Simulation summary

MgZnO2 (space group P3m1), neutral Mg vacancy (site 2 of 3), 36-atom cell | LDA (remark: doubtful: the moment doesn't fit the electron count, so bands are partly filled on this k-mesh) | total spin magnetic moment of the cell: 1.75 Bohr magnetons | maximum local spin moment: 0.353 Bohr magnetons
Ir<sub>2</sub>RhCo<sub>9</sub> (space group #189) | PET-OMat-S (machine-learned potential) | bulk elastic modulus: 198 GPa
In<sub>2</sub>GaAl<sub>3</sub>Te<sub>6</sub>, two-dimensional (2D) nanosheet | PBE | in-plane ⟨Y<sub>2D</sub>⟩: 48.67 N/m
Li<sub>2</sub>Ag<sub>3</sub>Au<sub>3</sub> (space group #187), Ga<sub>Li</sub> center (site 2 of 2), 16.7% Ga doping | PBEsol (remark: doubtful: the k-mesh, or the interpolation on it, may be too coarse) | density of states within about 0.4 eV of the Fermi energy: 0.307 states/eV per atom
Cd3Hg2S3Se2 (space group R3m), neutral Hg-on-Se antisite (next to 4 Hg), 40-atom cell | r2SCAN | mean outward displacement of first-shell atoms from the defect site: 0.138 Å | maximum atomic displacement in the host lattice: 0.557 Å
HfZrV<sub>2</sub>S<sub>8</sub> (space group #1) | PBEsol+U | magnetization M: 0.18 μ_B/atom
Ga<sub>5</sub>Al<sub>2</sub>P<sub>2</sub>As<sub>5</sub> (space group #8), neutral V<sub>As</sub> center (site 4 of 5), 42-atom cell, μ<sub>i</sub> = μ<sub>i</sub>(pure element) | PBE | energy of formation: 2.97 eV
ordered Ge<sub>0.5</sub>Si<sub>0.5</sub>O<sub>2</sub> (space group #20), (110)-oriented surface, 5.1 Å thick layer | optB88-vdW | IP: 8.64 eV